Calculated properties

* cubic SrTiO3 (Pm-3m) with W on 3.7% of the Ti sites (6.2×10²⁰ cm⁻³), periodic array of neutral dopants, at the undoped r2SCAN lattice: r2SCAN (remark: not checked against measurements) Δ(EF − E_CBM) on switching on spin-orbit coupling for the pristine host in the rigid-band approximation (RBA) at the same n-type carrier density 0.009 eV